Computed values

At the r²SCAN+U level, cubic MgFeCr4O8 (F-43m) shows a net magnetic moment of 0.1 μB per atom.
At the r2SCAN level, tetragonal Ag2MgSnS4 (P-42m) shows a net magnetic moment of 0.0 μB per atom.
According to HSEsol, tetragonal KAu5S4 (I4/m) has a net magnetic moment of 0.0 μB per atom.
At the r2SCAN level, NaPrTe2 (Fd-3m) (remark: 4f moments left out) shows a net magnetic moment of 0.0 μB per atom.
At the PBE level, monoclinic Rb4KMnS4 (C2/c) shows a net magnetic moment of 0.0 μB per atom.
At the r²SCAN+rVV10 level, monoclinic CoF3·2H2O (C2/m) shows a net magnetic moment of 0.0 μB per atom.
At the r2SCAN level, cubic BaTiO3 (I-43m) shows a net magnetic moment of 0.0 μB per atom.
According to r2SCAN, tetragonal Sr2CuFeO3Se (P4/nmm) has a net magnetic moment of 0.0 μB per atom.